Mn₂PtIn₃ [P4/mmm], with the lattice vectors of Mn₂NiIn₃
functional: PBEsol
magnetic moment per atom: 0.9 μB/atom